| compound | space group | theory | remark | formation energy [eV/atom] |
|---|---|---|---|---|
| Ge5SSe2Te2 | R3m, rhombohedral | MACE-MPA-0 (machine-learned potential) | - | -0.15 |
| ZrY2N3 | P-3m1, trigonal | PBEsol | - | -1.90 |
| In2Ti3 | R-3m, rhombohedral | r2SCAN | doubtful | -0.21 |
| Li2BaSiO4 | I-42m | SevenNet-l3i5 (machine-learned potential) | - | -2.60 |
| Mg3La3Zn2Al | P-62m | PBEsol | - | -0.24 |
| Cd4ZnSSe4 | Imm2, orthorhombic | WC | doubtful: it includes the strain energy of another functional's geometry | -0.58 |
| PtV3B4 | Pmmm, orthorhombic | optPBE-vdW | - | -0.66 |
| TiZr4ScSi4 | P4/m, tetragonal | r2SCAN+SOC | doubtful: it includes the strain energy of another functional's geometry | -0.88 |
| In2SSe2 | C2/m, monoclinic | PET-MAD-S 1.6 (machine-learned potential) | - | -0.69 |
| PbCd5SSe5 | R3, rhombohedral | r2SCAN | - | -0.69 |
| MoTaNb2 | Fm-3m, cubic | SevenNet-0 (machine-learned potential) | - | -0.13 |
| MgNi2In | P63/mmc | PET-OMat-S (machine-learned potential) | - | -0.16 |